Calculated properties

orthorhombic intermetallic TaW(100) surface (Cmmm), 4.8 Å film / PBE (remark: doubtful) / DOS within ~0.2 eV of E$_{F}$: 1.300 states/eV per atom
ordered PdTe$_{0.5}$SeS$_{0.5}$, two-dimensional crystal / PBE / ΔE$_{f}$: -0.2 eV per atom